crystal & symmetry & system & method & remark & result \\
\hline
beta-Nb2C & P-31m & - & DFT-r2SCAN & - & G-modulus 126 GPa; tensile modulus 323 GPa \\
FeSi$_2$ & Pnma & (011)-oriented surface, nonmagnetic calculation & DFT-r2SCAN & - & surface energy per unit area 1.6 J m⁻² \\
Sc$_2$SnTe$_5$ & Cm & - & r2SCAN+rVV10 & - & crystallographic density D$_x$ 5.72 g cm⁻³; decomposition energy (negative if stable) 16 meV per atom; crystal binding energy relative to isolated atoms 4.01 eV atom⁻¹; total density of states (TDOS) at E$_F$ 0.17 per eV per atom \\
VMoC & P21/c & - & DFT-r2SCAN & - & crystallographic density D$_x$ 7.57 g cm⁻³; decomposition energy (negative if stable) 61 meV per atom; crystal binding energy relative to isolated atoms 6.34 eV atom⁻¹; total density of states (TDOS) at E$_F$ 0.57 per eV per atom \\
Co$_2$FeRuS$_5$ & I$\bar{4}$m2 & - & r2SCAN+rVV10 & - & crystallographic density D$_x$ 5.07 g cm⁻³; decomposition energy (negative if stable) 106 meV per atom; crystal binding energy relative to isolated atoms 4.60 eV atom⁻¹; total density of states (TDOS) at E$_F$ 0.23 per eV per atom \\
Pa2W3Si4 & P21/c & - & DFT-r2SCAN & - & G-modulus 96 GPa; tensile modulus 247 GPa \\
YZrMn$_2$C$_2$ & P$\bar{4}$m2 & - & r2SCAN+rVV10 & - & E$_{form}$ -0.4 eV atom⁻¹ \\
VPt$_2$Sb$_3$ & P1 & - & r2SCAN+rVV10 & - & mean atomic volume 21 Å³ per atom \\
Fe4Sb & I4/mmm & - & DFT-r2SCAN & - & mean atomic volume 14 Å³ per atom \\
Be19N12S & P63/mmc & (10-13) surface & DFT-r2SCAN & may be polar & surface energy per unit area 2.0 J m⁻² \\
Ir2MoO7 & Cmc21 & - & r2SCAN+rVV10 & the magnetic order is undecided & maximum on-site magnetic moment 0.17 μB; spontaneous magnetization 0.00 T; magnitude of the spin polarisation of the Fermi-level density of states 5 %; magnetic energy difference ΔE = E$_{other}$ − E$_{FM}$ (lowest-energy other order) 0.0 meV per magnetic atom \\
Sc2Fe9Ga4Si2 & R-3m & - & DFT-r2SCAN & - & maximum on-site magnetic moment 2.50 μB; spontaneous magnetization 0.37 T; magnitude of the spin polarisation of the Fermi-level density of states 15 %; magnetic energy difference ΔE = E$_{other}$ − E$_{FM}$ (lowest-energy other order) -27 meV per magnetic atom \\